First-principles data

compound & symmetry & case & theory & result \\
\hline
zirconium copper germanide ZrCuGe & P4/nmm, #129 & point defect Ni$_{Cu}$, substitution level 1/8 & r²SCAN & lattice constant a 3.824 Å; lattice constant c 6.651 Å; mean distance from the doped site to its 12 nearest neighbours 2.701 Å; change in volume per atom -0.391 % \\
1T-PtS$_2$ & - & point defect Zn$_{Pt}$, substitution level 1/9 & r2SCAN+rVV10 & lattice constant a 3.563 Å; lattice constant c 4.996 Å; mean distance from the doped site to its 6 nearest neighbours 2.459 Å; change in volume per atom -3.268 % \\
intermetallic RhZn$_{15}$ & P312, #149 & - & r²SCAN & lattice constant a 5.467 Å; lattice constant c 8.573 Å \\
delta-HfN & - & point defect Cd$_{Hf}$, dopant: Cd, 12.5% & r²SCAN & lattice constant a 4.554 Å; mean distance from the doped site to its 6 nearest neighbours 2.345 Å; change in volume per atom 1.915 % \\
intermetallic Pt$_3$Sn$_4$ & C2/m, #12 & - & PBEsol & lattice constant a 7.434 Å; lattice constant b 4.276 Å; lattice constant c 9.580 Å; density 11.96 g/cm³; mean distance to the nearest neighbour 2.704 Å; mean distance from Pt to its 8 nearest neighbours 2.767 Å \\
intermetallic Ni$_3$Ga$_2$Al & P$\bar{3}$m1, #164 & point defect Si$_{Ga}$, substitution level 1/12 & r²SCAN & lattice constant a 4.052 Å; lattice constant c 4.974 Å; mean distance from the doped site to its 8 nearest neighbours 2.384 Å; change in volume per atom -0.495 % \\
La2CoZnBi & P4/mmm & - & PBEsol & lattice constant a 5.171 Å; lattice constant c 4.668 Å \\
Ca2MnNi3As4 & C222 & Bi substituting for As (site 1 of 3), 1 in 12 & PBEsol & lattice constant a 5.828 Å; lattice constant b 5.833 Å; lattice constant c 9.829 Å; mean distance from the doped site to its 4 nearest neighbours 2.554 Å; change in volume per atom 2.886 % \\
lanthanum yttrium bismuth telluride LaYBiTe & R3m, #160 & point defect Se$_{Te}$, substitution level 1/7 & r²SCAN & lattice constant a 4.518 Å; lattice constant c 22.09 Å; mean distance from the doped site to its 6 nearest neighbours 3.084 Å; change in volume per atom -1.275 % \\
niobium nickel boride NbNiB$_2$ & Pnma, #62 & - & r²SCAN & lattice constant a 5.997 Å; lattice constant b 3.125 Å; lattice constant c 8.159 Å \\
gold tin antimonide Au$_3$SnSb$_2$ & I4/mmm, #139 & - & r²SCAN & lattice constant a 4.008 Å; lattice constant c 17.39 Å; density 11.33 g/cm³; mean distance to the nearest neighbour 2.794 Å; shortest distance between two atoms 2.749 Å \\
chalcopyrite MgSiP$_2$ & - & point defect Mo$_{Mg}$, substitution level 1/16 & HSE06 & lattice constant a 5.675 Å; lattice constant c 10.30 Å; mean distance from the doped site to its 4 nearest neighbours 2.382 Å; change in volume per atom -0.338 % \\